Simulation summary

r2SCAN predicts that a neutral C vacancy in hexagonal WC (P-6m2, hexagonal) (rich limits set by the pure elements or spontaneous vacancies, ignoring other compounds) (remark: not checked against measurements) has a defect formation energy (W-rich) of 2.17 eV and a defect formation energy (C-rich) of 2.63 eV.

r2SCAN gives Si3Ge:Al (P-4m2, [Al] = 3.8×10²⁰ cm⁻³, 1.04% of Si sites) (ordered alloy, periodic array of neutral dopants, site beside 2 Si and 2 Ge, at the undoped r2SCAN lattice, site symmetry mm2) (remark: the same calculation in HSE06 missed its lab check; another form is close in energy, and other methods may prefer it) a rigid-band optical mass change on switching on spin-orbit coupling (undoped host at the same hole concentration) of 8 %.

r²SCAN-D4//ωB97X-D3(BJ) predicts that the gas-phase dissociative ionization e⁻ + Ir(acac)(C4H6) → Ir(acac)⁺ + 1,3-C4H6 + 2 e⁻ (acac: acetylacetonato, ligand: butadiene) (remark: not checked against measurements; includes a large, rough spin-orbit shift) has a thermochemical onset at 0 K of 11.10 eV.

RPBE on rescaled r²SCAN geometries gives a single O atom inserted into amorphous Ta4N5 (in one cell, at the most stable site, with nearby atoms Ta 2.09, Ta 2.10, Ta 2.19 Å away, without zero-point energy) (remark: not checked against measurements; a learned potential made the glass) an energy of solution per solute atom at the most favorable site with respect to gas-phase triplet O2 of -3.27 eV.

r²SCAN on HSE06 geometries predicts that the complex formed by a N vacancy and a Si vacancy in sinoite (Si2N2O) (charge +1, spin 1, about C1 symmetry, nucleus: Si with 2 O at 1.63 to 1.64 Å and 2 N at 1.72 to 1.93 Å, part of the defect, 3.31 Å from the atom with the most spin) has a site spin magnetisation (Voronoi-cell integration) of 0.015 electrons.

harmonic transition-state theory on optB88-vdW//rev-vdW-DF2 gives Al(CH3CH(CH2)CH3)Br* → AlBr* + CH3CH(CH2)CH3* on the Al-terminated Al3Ta(110) surface (remark: the same calculation in rev-vdW-DF2 missed its lab check on barriers; the surface itself rearranges) a log10 of the site-normalized backward rate constant in s⁻¹ at unit coverages, 300 °C of 8.0.

PBEsol predicts that diffusion of the interstitial H along the Σ5 (310)[001] symmetric tilt grain boundary in rock-salt TiN (remark: not checked against measurements) has an E_segr vs the same defect in bulk TiN (<0 = bound) of -2.33 eV.

r²SCAN+rVV10//rev-vdW-DF2 predicts that SiN(CH3)2* -> N(CH3)2* + Si* on NbSi2(10-12) with Si termination (remark: not checked against measurements) has a reaction energy E_rxn, non-interacting separate adsorbates of -0.18 eV.

r2SCAN predicts that the 13 O atoms (those within 4 Å of the defect) at an O vacancy (charge 0; the missing O was bonded to 3 In; nearest metals In at 1.7 Å, In at 2.1 Å, In at 2.1 Å, In at 3.1 Å and In at 3.6 Å) in amorphous mixed oxide of indium, gallium and zinc in the atomic proportions 10:1:1 (remark: not checked against measurements; a learned potential made the glass) has an average initial-state O 1s core-level binding energy shift relative to the same atoms in the defect-free structure of 0.11 eV.

transition-state theory on optB88-vdW//r²SCAN+rVV10 predicts that the reaction [C4H10O3P]* + Ru(tmm)(CO)3 → [C4H10O3P]Ru(tmm)(CO)2* + CO (Ru(tmm)(CO)3 = tricarbonyl(trimethylenemethane)ruthenium) at a full inhibitor layer of butylphosphonic acid (bound by BuPO3H2 + OH* → PC4H10O3* + H2O; 0.7 per nm²) on methylated amorphous SiO2 (a model of SiOCH), with 2.8 Si-CH3 and 1.4 OH per nm² (1.45 nm² cell, gas at 10 Pa) (remark: not checked against measurements; an unconfirmed saddle; one patch of a glass that a learned potential made; the slab may have a lower form; with estimated vibrations) has a log10 of the net turnover frequency in s⁻¹ at 150 °C, neglecting competing reactions of -14.4, a log10 of the net turnover frequency in s⁻¹ at 250 °C, neglecting competing reactions of -11.8 and a log10 of the net turnover frequency in s⁻¹ at 350 °C, neglecting competing reactions of -9.9.

r2SCAN predicts that an O atom (bonded to 4 In; 3.41 Å from the defect) at an O vacancy (charge 0; the missing O was bonded to 3 In; nearest metals In at 1.7 Å, In at 2.0 Å, In at 2.1 Å, In at 3.7 Å and In at 3.7 Å) in a-In-Ga-O (cation ratio In:Ga = 3:1) (remark: such values missed their lab check; a learned potential made the glass; the structure isn't a minimum in HSE06; it may ionize in a larger cell) has an electric quadrupole coupling constant C_Q of the O-17 nucleus of -1.17 MHz and a η (EFG) of 0.13.

r²SCAN+rVV10 predicts that one NH3 molecule on free-standing nanoporous graphene (one C6 ring removed, 6 pore-edge C atoms replaced by N) (remark: r2SCAN+rVV10 missed its lab check on the few such cases measured; one such state, which may not be the lowest) has an energy relative to the free gas (dissociated and chemisorbed) of 0.020 eV.

harmonic transition-state theory on RPBE//rev-vdW-DF2 predicts that the reaction CH3NC(CH2)O* + O* → CH3NC(CH)O* + OH* on Ru(10-11) has a lg(kf/s⁻¹) at 200 °C, site-normalised, unit coverages of 0.7, a lg(kf/s⁻¹) at 300 °C, site-normalised, unit coverages of 2.9, a lg(kf/s⁻¹) at 400 °C, site-normalised, unit coverages of 4.5 and a log10 of the site-normalized backward rate constant in s⁻¹ at unit coverages, 300 °C of 5.3.

r²SCAN+rVV10 predicts that a free-standing (101) slab of tetragonal (P42/nmc) HfO2 with 5 cation layers (indexed on a 3.6 × 3.6 × 5.2 Å cell, with 2 H2O taken up on each face per 45 Å² cell) (remark: not checked against measurements; it may have no barrier to the lower form; only metastable) has a mean surface M–(μ_2-OH) distance of 2.12 angstrom and an average Bader charge of surface OH bonded to 2 cations of -0.68 e.

HSE06 gives a Se atom occupying a S lattice site in molybdenite (MoS2) (P63/mmc, hexagonal) (with the pure elements as reservoirs) (remark: not checked against measurements) a formation energy with the Fermi level at midgap of 0.31 eV, a ground-state defect charge for EF − EV = Eg/2 of 0.00 e and a defect formation energy ΔHD,q (q = 0, EF = EV) of 0.31 eV.

r²SCAN+rVV10//rev-vdW-DF2 gives the reaction SiCl3CH2CHCH2* → SiCl2CH2CHCH2* + Cl* on Co/Si-terminated CoSi(100) (remark: the same calculation in rev-vdW-DF2 missed its lab check; DFT didn't follow the whole path; the slab's lower magnetic state isn't used) a transition-state energy referenced to the vapor-phase reactant of -1.56 eV.

rev-vdW-DF2 predicts that the orthorhombic Rh2Si (100) surface (Pnma, orthorhombic) (outer planes as cut: Si/Si/Rh/Rh at depths of 0.0/0.3/0.7/1.4 Å, axes: 5.5 × 3.9 × 7.4 Å) (remark: not checked against measurements) has an E_vac − EF of 4.87 eV.

LC-ωPBE-D3(BJ)/SMD//B3LYP-D4 with no outer waters gives the aqueous half-reaction [MoOF3(OH)2]²⁻ + H⁺ + e⁻ ⇌ [MoF3(OH)3]²⁻ (remark: the same calculation in ωB97M-V/SMD missed its lab check; the method's mean absolute error on like measurements is 0.44 V; a species may have a lower form) a standard potential E° vs. SHE of -0.23 V.

DD-PBE0 on r²SCAN+rVV10 geometries gives rutile TiO2 with 1 Hf for Ti in 8 formula units ((101) film clamped to the lattice of MoO2, space group P1) (remark: not checked against measurements; for one orientation of the dopants) a calculated electronic band gap of 3.46 eV.

r²SCAN+rVV10 gives wurtzite AlN with Hf on 2.08% of the cation sites and C on 2.08% of the anion sites (stress-free, one quasi-random Al47HfCN47 cell) (remark: this method missed its lab check) a kt² of 8.3 %.

harmonic transition-state theory on rev-vdW-DF2 predicts that CH3C(C)O(ads) → CH2C(C)O(ads) + H(ads) on the Mo(110) surface (remark: this method missed its lab check on barriers) has a lg(k_fwd/s⁻¹) at 200 °C of 8.0, a lg(k_fwd/s⁻¹) at 300 °C of 8.8, a lg(k_fwd/s⁻¹) at 400 °C of 9.4 and a log10 of the site-normalized backward rate constant in s⁻¹ at unit coverages, 300 °C of 6.3.

r2SCAN gives an O atom (bonded to 2 In and 1 Zn; to 2 In and 2 Zn without the defect; 2.23 Å from the defect) at an O vacancy (charge +2; the missing O was bonded to 2 In and 2 Zn; nearest metals Zn at 1.8 Å, Zn at 2.4 Å, In at 2.6 Å, Zn at 2.6 Å and In at 2.7 Å) in a-In-Zn-O (cation ratio In:Zn = 1:3) (remark: such values missed their lab check; a learned potential made the glass) an electric quadrupole coupling constant C_Q of the O-17 nucleus of 4.24 MHz and a η (EFG) of 0.55.

HSE06-D3(BJ)//r²SCAN+rVV10 with a ωB97M-V cluster correction gives the reaction Cl* + H* → HCl(g) (recombinative desorption) at the two atoms of one dimer (Si-Cl and Si-H) on Si(001)-(2×1):H surface, apart from the reacting sites (2.36 nm² cell) (remark: r2SCAN+rVV10 missed its lab check on barriers; no saddle was found) a reaction barrier of 3.12 eV.

a collision-limit estimate on CCSD(T)//PBE0-D3(BJ) predicts that the gas-phase reaction Hf(SiMe3)(NMe2)3 → Hf(NMe2)3 + SiMe3 (remark: not checked against measurements) has a log10(k∞,max/s⁻¹) at 200 °C of -12.1, a log10(k∞,max/s⁻¹) at 300 °C of -6.5 and a log10(k∞,max/s⁻¹) at 400 °C of -2.6.

HSE06 (relaxed in HSE06) + transition-state theory with r²SCAN prefactors predicts that an O vacancy in amorphous In-Ga-Zn oxide (In:Ga:Zn = 3:2:1) (174-atom sample no. 1) (remark: a learned potential made the glass; not checked against measurements) has a log10 diffusion coefficient (cm²/s) of the defect with charge +2 at T = 100 °C of -20.5, a log10 diffusion coefficient (cm²/s) of the defect with charge +2 at T = 200 °C of -16.2, a log10 diffusion coefficient (cm²/s) of the defect with charge +2 at T = 300 °C of -13.4 and a log10 diffusion coefficient (cm²/s) of the defect with charge +2 at T = 400 °C of -11.5.

optB88-vdW//rev-vdW-DF2 predicts that the elementary step Al(CH3CH(CH2)CH3)3* + TiF4* → Al(CH3CH(CH2)CH3)3F* + TiF3* on γ-TiAl(110) with Al termination (remark: this method puts whole depositions too far uphill) has a reaction energy E_rxn, non-interacting separate adsorbates of 0.08 eV.

DD-r²SCAN gives a Fe atom occupying a Ga lattice site in monoclinic Ga2O3 (in its lowest form at each charge) (remark: the supercell may bias an open shell's anisotropy; not checked against measurements) a lowest eigenvalue of the elastic dipole tensor in charge state 0 (positive for lattice expansion) of 2.1 eV, an intermediate principal elastic dipole component, charge 0 (sign convention: positive = expansive) of 2.5 eV and an elastic dipole tensor, max. principal value (q = 0, > 0 for expansion) of 2.5 eV.

HSE06 on r²SCAN geometries gives an H atom (of a hydroxyl; nearest O at 0.984 and 1.91 Å; its O has Ga at 1.85 Å (which has 4 O), Ga at 1.97 Å (4 O)) at interstitial H (charge -1; as a hydroxyl; nearest metals Ga at 2.5 Å, Ga at 2.5 Å, Zn at 2.9 Å, Ga at 3.0 Å and Ga at 3.2 Å) in a-Ga-Zn-O (cation ratio Ga:Zn = 2:1) (remark: such values missed their lab check, which had only other elements; a learned potential made the glass; metals trap two of the electrons, and in HSE06 such forms are almost never as stable as charge +1; includes a lasting rearrangement of the glass) a ²H quadrupolar coupling constant (C_Q) of 0.237 MHz and a η (EFG) of 0.09.

r2SCAN gives the complex formed by a N atom occupying an O lattice site and a Si atom occupying a Ga lattice site in monoclinic InGaZnO4 (P2/m, monoclinic) (Ga and Zn ordered in rows, charge 0, C1 symmetry, local vibrational mode: the 3rd highest of 4, mainly a stretch of O-Si) a mode kinetic energy fraction on O at 1.69 Å from the defect's Si of 0.59, a KE(defect Si)/KE(mode) of 0.17, a mode kinetic energy fraction on O at 1.68 Å from the defect's Si of 0.15, a KE(defect N)/KE(mode) of 0.03 and a mode kinetic energy fraction on O at 1.66 Å from the defect's Si of 0.02.

rev-vdW-DF2 gives W(110) with adsorbed SiF3 (remark: this method missed its lab check) an energy of formation from HF(g), SiH4(g) and H2(g) of -5.04 eV.

r²SCAN+rVV10 predicts that substitutional Cr on the Al site at the 180° domain wall lying in the (11-20) plane of wurtzite AlN (the armchair inversion boundary, charge 0, one defect per 107 Å² of wall) (remark: not checked against measurements) has a domain-wall binding energy of the defect (positive = bound) of 0.207 eV and an abs(E_domain 1 − E_domain 2) of the defect of 0.002 eV.

CCSD(T)//ωB97X-D3(BJ) gives the gas-phase dissociation SO2Cl2 → SOCl2 + O (remark: not checked against measurements) a 0 K bond dissociation energy of 3.99 eV.